Formula, System, Functional, Remark, "E_HOMO − E_HOMO(polar Pca2_1 phase), anion-aligned [eV]", "CBM position referenced to the CBM of the polar Pca21 phase, using anion alignment [eV]"
"Hf₀.₅Zr₀.₅O₂ + 18.8 at.% Ga (cation basis), orthorhombic Pbca, antipolar, with 4.69% of O sites empty to balance the dopant charge", "cell and ions relaxed to zero stress, single Hf₁₃Zr₁₃Ga₆O₆₁ SQS cell", HSE06 on r2SCAN+rVV10 geometries, not checked against measurements, 0.07, -0.06
tetragonal P42/nmc Hf₀.₅Zr₀.₅O₂ with Ba substituting 9.38% of the cation sites and charge-compensating vacancies on 4.69% of the O sites, "cell and ions relaxed to zero stress, single Zr₁₅Hf₁₄Ba₃O₆₁ SQS cell", HSE06 on r2SCAN+rVV10 geometries, "not checked against measurements; a more distorted form of the stress-free polar phase is lower; the tetragonal cell is distorted, and is tetragonal only on average", -0.14, 0.23
"HfO₂ + 6.25 at.% Y (cation basis), orthorhombic Pbca, antipolar, with 1.56% of O sites empty to balance the dopant charge", "cell and ions relaxed to zero stress, single Hf₃₀Y₂O₆₃ SQS cell", HSE06 on r2SCAN+rVV10 geometries, not checked against measurements, -0.12, 0.42
antipolar orthorhombic (Pbca) HfO2 with Ta on 3.12% of the cation sites and N on 1.56% of the anion sites, "stress-free, one quasi-random Hf31TaO63N cell", HSE06 on r2SCAN+rVV10 geometries, not checked against measurements, -0.21, -0.06
tetragonal P42/nmc ZrO₂ with La substituting 12.5% of the cation sites and F substituting 6.25% of the anion sites, "cell and ions relaxed to zero stress, single Zr₂₈La₄O₆₀F₄ SQS cell", HSE06 on r2SCAN+rVV10 geometries, "not checked against measurements; the tetragonal cell is distorted, and is tetragonal only on average", -0.04, 0.10
"Sc-Ta co-doped m-Hf₀.₅Zr₀.₅O₂ (P21/c), 12.5 cat% Sc and 12.5 cat% Ta", "cell and ions relaxed to zero stress, single Hf₁₂Zr₁₂Sc₄Ta₄O₆₄ SQS cell", HSE06 on r2SCAN+rVV10 geometries, not checked against measurements, 0.01, -0.22
t-phase ZrO₂ (space group P42/nmc) with 6.25 cation% Gd and 6.25 cation% Ta, "cell and ions relaxed to zero stress, single Zr₂₈Gd₂Ta₂O₆₄ SQS cell", HSE06 on r2SCAN+rVV10 geometries, not checked against measurements; 4f levels left out, -0.15, 0.07
"tetragonal (P42/nmc) ZrO2 with Sr on 6.25% of the cation sites and compensating vacancies on 3.12% of the O sites, with the dopants filling adjacent cation planes in turn, normal to the polar phase's b axis", "stress-free, Zr30Sr2O62 cell", HSE06 on r2SCAN+rVV10 geometries, not checked against measurements, -0.04, 0.28
"tetragonal (P42/nmc) Hf₀.₅Zr₀.₅O₂ co-doped with Ga on 3.12% and Sc on 3.12% of the cation sites, with compensating vacancies on 1.56% of the O sites", "cell and ions relaxed to zero stress, single Hf₁₅Zr₁₅GaScO₆₃ SQS cell", HSE06 on r2SCAN+rVV10 geometries, not checked against measurements, -0.09, 0.60
monoclinic (P21/c) ZrO₂ where Gd and Sc occupy 3.12% and 3.12% of the cation sites and compensating vacancies occupy 1.56% of the O sites, "cell and ions relaxed to zero stress, single Zr₃₀GdScO₆₃ SQS cell", HSE06 on r2SCAN+rVV10 geometries, not checked against measurements; 4f levels left out, -0.03, 0.14
Hf₀.₅Zr₀.₅O₂ in the monoclinic P21/c phase, "cell and ions relaxed to zero stress, single Hf₁₆Zr₁₆O₆₄ SQS cell", HSE06 on r2SCAN+rVV10 geometries, not checked against measurements, 0.02, -0.31
tetragonal (P42/nmc) ZrO₂ doped with 3.12 at.% Sn (cation basis), "cell and ions relaxed to zero stress, single Zr₃₁SnO₆₄ SQS cell", HSE06 on r2SCAN+rVV10 geometries, not checked against measurements, -0.20, 0.23